Calculated properties

crystal, space group, method, formation energy [eV per atom]
Hf2TiSi3, P-3m1, GGA-PBE, -0.6
GaBP2, P3m1, GGA-PBE, -0.1